Calculated properties

Calculations on a free pair of neutral zirconium and tellurium atoms (lowest electronic state found, relative to the separate atoms) with scalar-relativistic ωB97M-V (remark: not checked against measurements) yield an interaction energy at a separation of 2.4 Å of -3.584 eV.